Calculated properties

Within PBE, BiBr6CuK2 (Fm-3m, cubic) is found to have a hole eff. mass (directional harmonic avg.) of 0.415 m_0.
hafnium titanate (Pc, monoclinic) was studied in LDA+U (remark: doubtful), where its hole eff. mass (directional harmonic avg.) equals 2.721 m_0.
Within SCAN, S5Se3W4 (Pm, monoclinic) (+3% biaxial strain in the (001) plane) is found to have a hole eff. mass (directional harmonic avg.) of 0.648 m_0.
YSc3In2N6 (Cm) (-2.25% uniaxial strain along [100]) was studied in PBE (remark: doubtful), where its hole eff. mass (directional harmonic avg.) equals 0.695 m_0.